DFT results

Compound; Space group; Method; Calculated band-gap energy [eV]
BaCa(CO3)2; P321; DFT-HSE06; 6.10